First-principles data

Task: estimate the DFT (r2SCAN) result for Ti₅Al₂CN₂ in R3m.
Answer: bulk modulus 174 GPa

Q: What does r2SCAN+rVV10 give for CuSn₂Sb₃ in R3m?
A: The bulk modulus is 66 GPa.